Q: What does HSE06+D3(BJ) give for SbB2NAs2 (space group No. 44) (at 1 GPa)?
A: The average DOS within approximately ±0.2 eV of the Fermi level is 0.163 states/eV per atom.

Q: What does DFT-PBEsol give for LaScO (space group No. 129)?
A: The average DOS within approximately ±0.2 eV of the Fermi level is 1.253 states/eV per atom, the VRH shear modulus G is 20.39 GPa, the VRH Young's modulus is 54.18 GPa, the elastic tensor component C11 is 88.16 GPa, the elastic tensor component C12 is 45.09 GPa and the elastic tensor component C13 is 31.98 GPa.

Task: estimate the LDA+U+SOC result for double perovskite BaNdMn2O6.
Answer: average DOS within approximately ±0.2 eV of the Fermi level 0.222 states/eV per atom and maximum spin magnetic moment on a single atom 2.923 Bohr magnetons

Task: estimate the HSEsol result for PtSbSe (space group No. 31).
Answer: average DOS within approximately ±0.2 eV of the Fermi level 0.409 states/eV per atom